* c-elemental silicon, zirconium interstitial defect (Zrᵢ), charge +2, spin 1, about C3v symmetry, nucleus: Zr with 10 Si at 2.52 to 2.85 Å, part of the defect and with the most spin: PBEsol on HSE06 geometries (remark: not checked against measurements) quadrupole coupling eQVzz/h of ⁹¹Zr -6.68 MHz
* gaseous FeO(OH), name: hydroxooxoiron: ωB97M-V//ωB97X-D3(BJ) (remark: not checked against measurements) anion vertical detachment energy 2.36 eV
* gas-phase dissociative ionization e⁻ + Ir(MeCp)(CO) → Ir(MeCp)⁺ + CO + 2 e⁻: ωB97M-V//ωB97X-D3(BJ) (remark: not checked against measurements; a ground state's spin is unsure) thermochemical threshold energy at 0 K 9.00 eV
* reaction Rh(acac)(CO)2* → Rh(acac)(CO)* + CO* on Rh(111), acac: acetylacetonate: optB88-vdW//rev-vdW-DF2 (remark: this method puts whole depositions too far uphill) reaction energy (each species adsorbed separately) -0.08 eV
* uncovered Ru(0001) substrate, one impact of a neutral 25 eV Cl atom, normal incidence, aimed 0.1 Å from the topmost Ru atom, impact parameters 0.10 Å to top-layer Ru and 1.48 Å to Ru lying 2.0 Å below the top, slab temperature 0 K, depth measured from the topmost host atom (negative above it): r2SCAN molecular dynamics (remark: one trajectory, not a mean) kinetic energy of the projectile (at 38.6 fs) 7.82 eV
* SiO2 on Si(001) (model 4), Si atom (bonded to 3 Si at 2.33 to 2.36 Å; 0.0 Å from the defect's centre; 1.1 Å into the Si from the interface) at a Si dangling bond (backed by three Si, a centre of the Pb family) (charge -1; 1.1 Å into the Si from the interface) in a stack: r2SCAN ΔSCF on HSE06 geometries (remark: atoms' shifts narrowly missed their lab check; one small model of the interface; the frozen core made Si's shifts 12% too large in test molecules) core-level Si 2p binding-energy shift (relative to the same atom without the defect) -1.64 eV
* a-SiO₂ with 4.1 OH/nm², etch step (*O)3SiF + HCl(g) → (*O)2SiClF + *OH (HCl breaking the Si-O back bond), Si site with initial d(Si–F) = 1.58 Å and d(Si–O) = 1.60, 1.61, 1.63 Å, 1.45 nm² supercell: r2SCAN+rVV10 (remark: one patch of a glass that a learned potential made; one site of one small amorphous model; the reference surface relaxed to a lower form; the surface is metastable, as it has a lower form) zero-point correction to the activation barrier (from the adsorbed state) 0.01 eV, zero-point correction to the transition-state energy (relative to the separated reactants) 0.07 eV, zero-point correction to the adsorption energy before reaction 0.06 eV, zero-point correction to the reaction energy (from the separated reactants to the product) 0.12 eV
* gas-phase dissociative electron attachment e⁻ + ZnMe(NMe2) → Zn(NMe2) + CH3⁻: CCSD(T)//ωB97X-D3(BJ) (remark: not checked against measurements) thermochemical threshold energy at 0 K 3.28 eV
* Al on Ti's site in a stack of monoclinic HfO2(010) between TiN(001) electrodes with 3.7 more O per nm², in the electrode's outer plane at interface 1, at a site bonded to 5 N + 1 O, 9.4×10¹³ per cm²: HSE06 hybrid DFT (remark: one site in one model; a hybrid's energy for a metal is a doubtful reference; not checked against measurements) formation energy at the electrode's Fermi level (against fcc Al and hcp Ti) 1.41 eV
* one Fe atom on free-standing monolayer 1H-WS2 with two S vacancies, one in each face and as close as they can be: r2SCAN+rVV10 (remark: this method missed its lab check) binding energy (at its deepest site, against the free atom, positive if bound) 3.43 eV, energy relative to the free atom (at the transition state for passing through) -0.28 eV, energy relative to bulk Fe (at its deepest site) 1.46 eV, energy relative to bulk Fe (at the transition state for passing through) 4.60 eV, energy relative to an adatom on the pristine sheet (at its deepest site) -1.78 eV, energy relative to an adatom on the pristine sheet (at the transition state for passing through) 1.37 eV
* titanium mononitride (Fm-3m, #225), under uniaxial tension along [221], all other stress components relaxed: r2SCAN meta-GGA strain energy (at 1% tensile strain) 1.4 meV/atom, strain energy (at 2.5% tensile strain) 8.5 meV/atom, strain energy (at 5% tensile strain) 32.5 meV/atom, strain energy (at 7.5% tensile strain) 70.4 meV/atom, strain energy (at 10% tensile strain) 120.3 meV/atom, strain energy (at 12.5% tensile strain) 180.1 meV/atom
* gas-phase reaction MoHI3 → MoI2 + HI: CCSD(T)//PBE0-D3(BJ) (remark: not checked against measurements) reaction enthalpy at 298 K 199.0 kJ/mol
* gas-phase reaction Si(CH3)3(N(CH3)2) → SiH(CH3)3 + CH3NCH2: rev-vdW-DF2//PBE0-D3(BJ) (remark: the same calculation in ωB97M-V missed its lab check on main-group barriers) activation enthalpy at 298 K (one step) 309.0 kJ/mol
* amorphous InGaZnO4 of low density (5.24 g/cm³), In atom (bonded to 5 O; 3.16 Å from the defect) at an O vacancy holding one H (charge +1; as H on metal; the missing O was bonded to 1 In, 1 Ga and 1 Zn; nearest metals Zn at 1.9 Å, In at 2.2 Å, Zn at 2.7 Å, Ga at 2.9 Å and In at 3.2 Å): r2SCAN meta-GGA (remark: not checked against measurements; a learned potential made the glass; without the cell's charged background, about 0.2 eV higher per unit of positive charge; with the core hole its sign may differ) initial-state In 1s binding-energy shift (relative to its element's mean in the defect-free film) -0.10 eV, initial-state In 1s binding-energy shift (relative to the same atom without the defect) 0.08 eV
* atomic O adsorbed on Si0.5Ge0.5(100), with OH on each dimer's Si and H on its Ge, on alternate sides of the row, adsorbate density 0.82 nm^-2: r2SCAN+rVV10 (remark: not checked against measurements; one random arrangement of the alloy; a bond of the surface opens) adsorption energy (negative if bound) -6.74 eV, adsorption energy (against half a free O2 molecule) -3.91 eV
* gas-phase ion-pair formation e⁻ + OtBu → tBu⁺ + O⁻ + e⁻, parent molecule: tert-butoxyl radical: r2SCAN-D4//ωB97X-D3(BJ) (remark: not checked against measurements) thermochemical threshold energy at 0 K 9.19 eV